When ordered Cd0.75Hg0.25Se0.5S0.25Te0.25 in Cm, no. 8 is calculated with DFT-r2SCAN, the ΔE_f is -0.59 eV per atom.